Computed values

When the reaction Ru(tmm)(CO)3 → Ru(tmm)(CO)2* + CO (Ru(tmm)(CO)3 = tricarbonyl(trimethylenemethane)ruthenium) at a full inhibitor layer of aniline (bound by aniline → C6H6N* + H*; 1.7 per nm²) on adsorbate-free amorphous HfO2 (1.19 nm² supercell) is calculated with optB88-vdW//r²SCAN+rVV10 (remark: not checked against measurements; an unconfirmed saddle; one patch of a glass that a learned potential made), the transition-state energy referenced to the reactants at infinite separation is 0.96 eV, the transition-state energy relative to the adsorbed state is 1.89 eV and the ΔE‡ shift of the TS level by the inhibitor (inhibited − uninhibited, best site on each) is 0.83 eV.
We ran rev-vdW-DF2//r²SCAN+rVV10 on the reaction O-H* + Ru(PhEt)(Et-chd) → O-Ru(PhEt)(Et-chd·H)* (Ru(PhEt)(Et-chd) = (1-ethyl-1,4-cyclohexadiene)(ethylbenzene)ruthenium) on α-cristobalite SiO2(101) with 4.9 Q³ silanols per nm² (1.63 nm² supercell) (remark: not checked against measurements) and found that its energy of the adsorbed products relative to the separated reactants is -0.40 eV.
We ran r²SCAN+rVV10 on bis(ethylcyclopentadienyl)ruthenium adsorbed on a full inhibitor layer of pentanenitrile (bound by BuCN → C5H8N* + ½ H2; 2.8 per nm²), less one molecule per cell, on bare TiN(100) (1.78 nm² cell) (remark: not checked against measurements; its electronic state is in doubt) and found that its molecular ΔE_ads (negative for binding) is -1.41 eV.